1. MoO(C2H4)Cl2* → MoOCl2* + C2H4* on Mo(110): harmonic transition-state theory on rev-vdW-DF2 (remark: this method missed its lab check on barriers; further bonds break past the saddle) log10 of the forward rate constant in s⁻¹ at 200 °C 6.4, log10 of the forward rate constant in s⁻¹ at 300 °C 7.6, log10 of the forward rate constant in s⁻¹ at 400 °C 8.5, lg(k_rev/s⁻¹) at 300 °C, site-normalised, unit coverages 6.1
2. H-transfer step from adsorbed CH3C(CH2)C(C)CH2 to the Ru(10-15) surface, CH3C(CH2)C(C)CH2* → CH2C(C)C(CH2)CH2* + H*: harmonic transition-state theory on optB88-vdW//rev-vdW-DF2 (remark: the same calculation in rev-vdW-DF2 missed its lab check on barriers) log10 of the forward rate constant in s⁻¹ at 200 °C 4.9, log10 of the forward rate constant in s⁻¹ at 300 °C 6.2, log10 of the forward rate constant in s⁻¹ at 400 °C 7.2, lg(k_rev/s⁻¹) at 300 °C, site-normalised, unit coverages 5.7